DFT results

LuAP (LuAlO3) (space group Imma, orthorhombic), substitutional Cd impurity at the Al site (CdAl), sublattice concentration 1/8; PET-OMat-S (machine-learned potential); substitution energy 7.6 eV
Cd3STe2 (space group P1, triclinic), substitutional Sb impurity at the Te site (SbTe) (site 2 of 4), sublattice concentration 1/8; MACE-MPA-0+D3(BJ) (machine-learned potential); substitution energy 1.3 eV
MgTiIrPt (space group I-4m2), Co substituting for Pt, 1 in 8; r2SCAN+rVV10; substitution energy 1.7 eV
B2 ScCo, substitutional Hf impurity at the Sc site (HfSc), sublattice concentration 1/16; SCAN+rVV10 (remark: doubtful: it includes the strain energy of another functional's geometry); substitution energy -0.6 eV
Ti2GaN MAX phase, substitutional W impurity at the Ga site (WGa), sublattice concentration 1/8; DFT-r2SCAN; substitution energy 2.0 eV
stannite Cu2CdSnS4 (space group I-42m), V substituting for Sn, 1 in 4; DFT-r2SCAN; substitution energy -1.3 eV
Sr4Zn2AlSi5 (space group P-6m2, hexagonal), substitutional Hg impurity at the Zn site (HgZn), sublattice concentration 1/6; DFT (LDA) (remark: doubtful: it includes the strain energy of another functional's geometry); substitution energy -0.4 eV
Ba2GaBi5 (space group I4mm, tetragonal), substitutional In impurity at the Ga site (InGa), sublattice concentration 1/4; DFT-HSE06; substitution energy -0.6 eV
Y2Co4GaGe3 (space group C222), Sn substituting for Ge (4-fold site), 1 in 9; DFT-PBEsol; substitution energy 0.7 eV
Sn2TiO4 (space group P42/mbc), Na substituting for Sn, 1 in 8; DFT-r2SCAN; substitution energy -0.5 eV
TaMo3Ge7Si (space group Pm, monoclinic), substitutional Hf impurity at the Mo site (HfMo) (next to 9 Ge), sublattice concentration 1/6; DFT-PBEsol; substitution energy 0.0 eV
Sc2TiGa9 (space group P4/mmm, tetragonal), substitutional Al impurity at the Ga site (AlGa) (site 4 of 4), sublattice concentration 1/18; vdW-DF2 (remark: doubtful: it includes the strain energy of another functional's geometry); substitution energy -0.3 eV
NiBiTe (space group Pmn21, orthorhombic), substitutional Cu impurity at the Ni site (CuNi), sublattice concentration 1/8; DFT-PBEsol; substitution energy 0.5 eV
B-niobium(V) oxide, substitutional Al impurity at the Nb site (AlNb), sublattice concentration 1/8; DFT-r2SCAN; substitution energy 4.5 eV
Nb2Mo2S3Se5 (space group P3m1, trigonal), substitutional As impurity at the Se site (AsSe) (site 2 of 5), sublattice concentration 1/15; DFT-HSE06 (remark: doubtful: it includes the strain energy of another functional's geometry); substitution energy 1.6 eV
BaIrGe3 (space group I4mm), As substituting for Ge (4-fold site), 1 in 15; PET-OMAD-S (machine-learned potential); substitution energy -0.3 eV
LaNb2Al4 (space group I4/mmm, tetragonal), substitutional Ta impurity at the Nb site (TaNb), sublattice concentration 1/8; PET-OMat-S (machine-learned potential); substitution energy 0.2 eV
scheelite scandium vanadate, substitutional Ti impurity at the vanadium site (Ti_V), sublattice concentration 1/8; DFT-PBEsol; substitution energy 0.4 eV
Mg5Ag4Cu (space group P4/mmm, tetragonal), substitutional In impurity at the Ag site (InAg) (8-fold site), sublattice concentration 1/16; r2SCAN+rVV10 (remark: doubtful: it includes the strain energy of another functional's geometry); substitution energy 0.3 eV
A15 trimolybdenum silicide (space group Pm-3n, cubic), substitutional Rh impurity at the Mo site (RhMo), sublattice concentration 1/24; WC (remark: doubtful: it includes the strain energy of another functional's geometry); substitution energy 0.7 eV
CdZn3S2Te2 (space group Cm), Ag substituting for Zn (site 6 of 6), 1 in 12; vdW-DF3-opt1 (remark: doubtful: it includes the strain energy of another functional's geometry); substitution energy 0.8 eV
LiSc2NbN4 (space group Fmm2, orthorhombic), substitutional C impurity at the N site (CN) (next to 1 Li, 1 Nb and 4 Sc), sublattice concentration 1/16; DFT-r2SCAN; substitution energy 4.2 eV
ScAuAl (space group P-62c), Zn substituting for Au (next to 6 Al and 3 Sc), 1 in 12; DFT-PBEsol; substitution energy 1.1 eV
Mg4CuGa (space group I422, tetragonal), substitutional Cd impurity at the Mg site (CdMg), sublattice concentration 1/16; DFT-HSE06 (remark: doubtful: it includes the strain energy of another functional's geometry); substitution energy 0.0 eV
B1 zinc(II) oxide, substitutional Ca impurity at the Zn site (CaZn), sublattice concentration 1/27; optB88-vdW (remark: doubtful: it includes the strain energy of another functional's geometry); substitution energy -3.5 eV
Mg5Rh6P (space group C2/m, monoclinic), substitutional Ni impurity at the Rh site (NiRh) (13-fold site), sublattice concentration 1/12; DFT-HSE06 (remark: doubtful: it includes the strain energy of another functional's geometry); substitution energy 0.8 eV
magnesium sesquicarbide (Mg2C3) (space group C2/m, monoclinic), substitutional Sb impurity at the Mg site (SbMg), sublattice concentration 1/24; optB88-vdW (remark: doubtful: it includes the strain energy of another functional's geometry); substitution energy 4.6 eV
GaAl3Sb4 (space group Cc, monoclinic), substitutional Zn impurity at the Al site (ZnAl) (site 1 of 3), sublattice concentration 1/12; DFT (LDA); substitution energy 0.7 eV
Mg2Cd3ZnS6 (space group P3m1, trigonal), substitutional Cu impurity at the Cd site (CuCd) (site 1 of 3), sublattice concentration 1/12; DFT (LDA) (remark: doubtful: it includes the strain energy of another functional's geometry); substitution energy 1.6 eV
InGa5P2As4 (space group Pmm2, orthorhombic), substitutional Sn impurity at the Ga site (SnGa) (site 1 of 5), sublattice concentration 1/10; r2SCAN+rVV10 (remark: doubtful: it includes the strain energy of another functional's geometry); substitution energy 1.7 eV
SrRhCoSi2 (space group I-4m2), Ni substituting for Si, 1 in 10; PET-OMat-S (machine-learned potential); substitution energy 1.9 eV
Ca4Zr3TaN8 (space group R-3m, rhombohedral), substitutional As impurity at the N site (AsN) (next to 3 Ca and 3 Zr), sublattice concentration 1/16; DFT-HSE06; substitution energy 3.8 eV